compound	symmetry	system	functional	remark	result
amorphous gallium-zinc oxide (1:5 Ga:Zn)	-	Zn atom (bonded to 4 O at 1.95 to 2.09 Å), quenched structure 7, no defects	r²SCAN	such values missed their lab check; a learned potential made the glass; the sign means little, as η is near 1	⁶⁷Zn quadrupolar coupling constant C_Q 17.3 MHz; EFG asymmetry parameter η 0.95
4H-SiC	P6₃mc	complex of antisite Si on the C sublattice and substitutional vanadium on the Si site, 4H polytype, charge -1, spin 1, on the quasi-cubic site of C and the quasi-cubic site of Si, about C3v symmetry, nucleus: Si with 4 C at 1.89 to 1.91 Å, 4.33 Å from the atom with the most spin	PBEsol on HSE06 geometries	the isotropic part lacks core polarization	isotropic hyperfine interaction with the ²⁹Si nucleus 1.20 MHz; axial component b of the ²⁹Si hyperfine tensor (A∥ = a + 2b) 0.10 MHz
As_Si in the vicinity of the SiO₂/Si₃N₄ heterointerface	-	a-SiO₂ side, 1.1 Å from interface 2, local coordination 1 N + 3 O	HSE	one site in one model; this method missed its lab check	+1/0 CTL referenced to the VBM of amorphous Si₃N₄ 0.93 eV; E_C − E_t (+1/0, a-Si₃N₄) 3.51 eV; +1/0 CTL referenced to the VBM of amorphous SiO₂ 3.27 eV; E_C − E_t (+1/0, a-SiO₂) 4.21 eV; 0/-1 CTL referenced to the VBM of amorphous Si₃N₄ 1.16 eV; E_C − E_t (0/-1, a-Si₃N₄) 3.28 eV
amorphous indium-gallium oxide (2:1 In:Ga)	-	O atom (bonded to 2 In and 1 Ga at 1.88 to 2.12 Å), quenched structure 4, no defects	r²SCAN	such values missed their lab check; a learned potential made the glass	¹⁷O QCC (C_Q) 3.60 MHz; EFG asymmetry parameter η 0.41
α-cristobalite SiO2(101) with 4.9 single silanols per nm²	-	band of the antisymmetric Hf-N stretch of N bonded to two C and Hf (mixed with the rock of CH3 bonded to N; symmetric N-C stretch of CH3 bonded to N; one mode per cell) at the reacting site after the step O-H* + HfCp(NMe2)3 → O-Hf(NMe2)3* + CpH, 1.6 nm² cell	r2SCAN+rVV10	the product may have lower forms	average length of the stretching bonds 2.033 angstrom; Cartesian interatomic force constant along the bond 17.9 eV/Å²; share of the assigned vibration in the band 45 %
monoclinic ZrO2	P21/c	Ga on Zr's site next to N on O's site, charge -1, spin 1/2, on the O site with 3 Zr at a mean 2.09 Å, about C1 symmetry, nucleus: Ga with 5 O at 1.93 to 2.16 Å and 1 N at 1.98 Å, part of the defect, 1.98 Å from the atom with the most spin	PBEsol on HSE06 geometries	this charge is never the stable one; the isotropic part lacks core polarization	⁶⁹Ga isotropic hyperfine coupling -150 MHz; ⁶⁹Ga anisotropic hyperfine parameter b (A∥ = a + 2b) 1.50 MHz
amorphous indium-zinc oxide (5:1 In:Zn)	-	In atom (bonded to 6 O; 3.59 Å from the defect) at interstitial H (charge -1; as H on metal; nearest metals In at 1.9 Å, In at 1.9 Å, In at 3.2 Å, In at 3.2 Å and In at 3.5 Å)	HSE06 on r2SCAN geometries	such values missed their lab check, which had only other elements; a learned potential made the glass; usually not the lowest form at this charge; includes a lasting rearrangement of the glass	¹¹⁵In quadrupolar coupling constant C_Q -269 MHz
IrSi	Pnma	freestanding NW (wire axis ∥ [001], D = 1.07 nm), 40 atoms per unit cell, composition Ir₂₀Si₂₀, T = 300 K, transport along the wire axis	r²SCAN	not checked against measurements	ballistic conductance G_b with E_F shifted by -0.2 eV 4.28 G₀; ballistic conductance G_b with E_F shifted by -0.1 eV 3.24 G₀; ballistic conductance G_b with E_F shifted by +0.1 eV 4.30 G₀; ballistic conductance G_b with E_F shifted by +0.2 eV 4.23 G₀
amorphous gallium-zinc oxide (1:1 Ga:Zn)	-	O atom (bonded to 2 Ga and 2 Zn at 1.84 to 2.28 Å), quenched structure 3, no defects	HSE06 on r2SCAN geometries	such values missed their lab check; a learned potential made the glass	¹⁷O QCC (C_Q) -2.54 MHz
the reaction HfH(cyclo[CCHCHCHCH])Cp(NH)* → HfH(cyclo[CCHCHCHCH])(NH)* + (Cp)* on Hf/N-terminated HfN(100)	-	-	optB88-vdW//rev-vdW-DF2	this method puts whole depositions too far uphill	reaction energy at infinite separation of the adsorbed species 0.10 eV
H atom transfer from adsorbed CH₃C to the Al-terminated Ni₂Al₃(101̄1) surface, leaving CH₂C*	-	-	rev-vdW-DF2	-	C–H distance in the transition state, breaking bond 2.00 angstrom; magnitude of the TS imaginary frequency with the slab atoms held fixed 338 cm-1; q_Bader(ads) at the TS -2.48 e; zero-point energy correction to the forward activation energy -0.17 eV
amorphous indium-zinc oxide (1:2 In:Zn)	-	O atom (neighbours Zn at 1.97 Å (which has 4 O), Zn at 2.03 Å (4 O), In at 2.05 Å (4 O), Zn at 2.05 Å (4 O)), no defects, quench #5, broadening = 1 eV, energy calibrated to expt. ZnO peak	r2SCAN with half a core hole	such values missed their lab check; a learned potential made the glass	oxygen K-edge photoabsorption onset (defined by σ reaching 0.25 Mb) 531.44 eV; centre of gravity of the oxygen K-edge X-ray absorption spectrum over 528–548 eV 538.64 eV; O K-edge XAS peak position (1st of 2 peaks) 534.8 eV; energy of the 2nd of 2 peaks in the O K-edge XANES 537.5 eV